DFT results

Formula & Symmetry & Case & Method & Remark & Result \\
\hline
ZrO2 & P42/nmc & (100) surface, 7.2 Å film & RPBE & - & E$_{vac}$ − E$_{VBM}$ 5.9 eV \\
Zn$_{2}$NiPt & - & (110)-oriented film, about 9 Å thick ({101} on the underlying tetragonal axes), with Co for the outermost Ni & RPBE & doubtful & magnetic moment 0.2 Bohr magnetons per atom \\
GaBO$_{2}$S & Ima2, orthorhombic & (010) surface, 9.0 Å film & HSE06@PBE & - & E$_{vac}$ − E$_{VBM}$ 7.0 eV \\
PbCaTe$_{2}$ & P4/mmm, tetragonal & neutral Te vacancy (VTe) (next to 4 Ca and 2 Pb), 32-atom cell & HSE06 hybrid DFT & doubtful: the step to a band edge, which was taken from another method's bands, may not hold here & theoretical highest occupied to lowest unoccupied eigenvalue gap 0.187 eV \\